formula, system, method, remark, theoretical zone-center band gap of the bare supercell before adding the molecule [eV], theoretical Γ-point band gap of the supercell in the pre-reaction complex [eV]
Si4O5N2 in the amorphous state, "reaction Si-O + HBr → Si-Br + H-O of one molecule with one Si-O bond, at one 1.66 Å bond picked as typical, with the attacked Si bonded to 3 O and 1 N, and the leaving O to 2 Si at an angle of 93° to the bond", PBE0-D3(BJ) on r2SCAN+rVV10 geometries, a learned potential made the glass, 5.80, 5.83